crystal & system & functional & remark & result \\
\hline
Ti substituting for Si at the coincidence interface of tetragonal WSi$_{2}$(110) with N-terminated TiN(111) & area per solute 0.71 nm², supercell with 4:9 surface cells, rotation angle 0.2°, in-plane strains in TiN of 1.2% and 0.4% & r²SCAN & this method missed its lab check; an idealized interface, with no sites tried inside the TiN; the fracture surfaces are metastable & Rice-Wang change in work of separation per solute atom, solute on the WSi$_{2}$ fracture surface (negative if embrittling) 0.11 eV; W$_{sep}$(segregated) − W$_{sep}$(clean) per unit area, solute on the WSi$_{2}$ fracture surface 0.02 J/m² \\
Ag at the coincidence interface of Rh(111) with Ta-terminated WC-type TaN(0001) & one solute atom per 1.00 nm², matched at 16:13 surface cells, rotated by 13.9°, TaN strained by 1.5% and 1.5% & GGA-PBEsol & the same calculation in r2SCAN missed its lab check; an idealized interface, with no sites tried inside the TaN; the conductor would break within itself first & Rice-Wang change in work of separation per solute atom, solute on the TaN fracture surface (negative if embrittling) -1.12 eV \\
As segregant at the N-terminated Cu(111)/TiN(111) coincidence interface & area per solute 0.66 nm², supercell with 4:3 surface cells, rotation angle 30°, in-plane strains in TiN of -2.4% and -2.4% & r²SCAN & this method missed its lab check; an idealized interface, with no sites tried inside the TiN & Rice-Wang ΔW$_{sep}$ per solute, solute retained on the cleaved Cu surface (< 0 embrittling) -1.42 eV; ΔW$_{sep}$ (solute on the Cu fracture surface) -0.34 J/m² \\
TaN (WC-type), (11$\bar{2}$1) twin boundary, Si on Ta site & areal solute density 1/0.66 nm⁻² & GGA-PBEsol & not checked against measurements & solute-induced change in the work of separation per solute atom in the Rice-Wang model, lowest-energy site on either fracture surface (negative = embrittling) -2.40 eV \\
Ag at the Σ11 (113)[1$\bar{1}$0] STGB in bcc Mo & areal solute density 1/0.99 nm⁻² & r²SCAN & only its sign was checked against measurements & solute-induced change in the work of separation per solute atom in the Rice-Wang model, lowest-energy site on either fracture surface (negative = embrittling) -1.01 eV; work of separation with solute minus that without, per area (solute at the most stable site of either fracture surface) -0.16 J/m² \\
Ni replacing Si at the (112)[1$\bar{1}$0] STGB in C11b WSi$_{2}$ & areal solute density 1/0.82 nm⁻² & RPBE & not checked against measurements & solute-induced change in the work of separation per solute atom in the Rice-Wang model, lowest-energy site on either fracture surface (negative = embrittling) 0.68 eV \\
Ru occupying an Al site at the coincidence-site-lattice Σ7 (321)[$\bar{1}$11] symmetric tilt boundary in CsCl-type NiAl & areal solute density 1/0.92 nm⁻² & RPBE & not checked against measurements & solute-induced change in the work of separation per solute atom in the Rice-Wang model, lowest-energy site on either fracture surface (negative = embrittling) 0.29 eV \\
Co-for-Cu substitution at the Al-terminated θ-CuAl$_{2}$(001)‖TiN(001) coincidence interface & area per solute 0.72 nm², supercell with 1:4 surface cells, rotation angle 0°, in-plane strains in TiN of 0.3% and 0.3% & GGA-PBEsol & the same calculation in r2SCAN missed its lab check; an idealized interface, with no sites tried inside the TiN & Rice-Wang change in work of separation per solute atom, solute on the CuAl$_{2}$ fracture surface (negative if embrittling) 0.24 eV \\
Ru segregated at the Σ5 (210)[001] symmetric tilt grain boundary in bcc W & areal solute density 1/0.90 nm⁻² & r²SCAN & only its sign was checked against measurements & change in Griffith work of interfacial separation per solute atom (Rice-Wang, negative if embrittling), solute kept at the site where cleavage finds it -0.31 eV; change in ideal work of separation per area, solute remaining where cleavage leaves it -0.06 J/m² \\